{"formula": "Ru", "sg": "Fm-3m", "case": "Re on Ru's site at the intrinsic stacking fault on (111)", "xc": "r2SCAN (VASP)", "remark": "not checked against measurements", "segregation energy (on the site nearest the fault plane, negative if bound) [eV]": -0.048}
{"formula": "amorphous indium gallium zinc oxide with an atomic ratio of In:Ga:Zn = 3:2:1", "case": "O atom (neighbours Zn at 1.96 Å (which has 4 O), In at 1.99 Å (4 O), In at 2.07 Å (5 O)), quenched structure 2, no defects", "xc": "DFT-r2SCAN", "remark": "not checked against measurements; a learned potential made the glass", "initial-state O 1s binding-energy shift (relative to its element's mean in the defect-free film) [eV]": 0.03}
{"formula": "Mo self-diffusion along the coincidence interface of Mo(110) with Ti(0001)", "case": "heterointerface cell of 15:14 surface cells at 0.4°, Ti lattice strained to fit by 1.4% and -0.6%", "xc": "DFT-PBEsol", "remark": "the same calculation in r2SCAN missed its lab check; an idealized interface; may depend on the cell's width; metastable, as the host can rebuild around the defect; the interface's composition is only metastable; not relaxed in its magnetic state", "migration barrier of the Mo self-interstitial (along [-111]) [eV]": 6.75, "migration barrier of the Mo self-interstitial (along [1-12]) [eV]": 6.46}
{"formula": "adsorbed SiOC(CF3)(CHC(CF3)(O)) on Rh(111)", "xc": "RPBE//rev-vdW-DF2", "remark": "the same calculation in rev-vdW-DF2 missed its lab check", "formation energy (against H2O(g), CH4(g), SiH4(g), HF(g) and H2(g)) [eV]": 10.45}
{"formula": "an extra Na atom in amorphous Ru50Ta50", "case": "relaxed from the largest voids, mean over sites", "xc": "DFT-r2SCAN", "remark": "this method missed its lab check; a learned potential made the glass; single hops understate the barrier to diffusion", "barrier of the easiest single hop [eV]": 1.64}
{"formula": "rutile titanium dioxide", "case": "N_O", "xc": "DFT-r2SCAN", "remark": "this charge state isn't settled", "local moment on the N atom (charge +4, in its PAW sphere) [μB]": 0.46}
{"formula": "gaseous AsBr3", "case": "name: arsenic tribromide", "xc": "ωB97M-V//ωB97X-D3(BJ)", "change in the cation's energy on relaxing from the neutral's geometry [eV]": -0.37, "change in the anion's energy on relaxing from the neutral's geometry [eV]": -1.34}
{"formula": "hexagonal gallium nitride", "case": "Au_Ga, q = +1, 3 unpaired spins", "xc": "r2SCAN + T-matrix", "remark": "not checked against measurements; the defect's scattering is probably a little low; a weak resonance can come from the cell's size; leaves out scattering by the defect's spin or reorientation", "resonant phonon-scattering frequency [THz]": 2.2}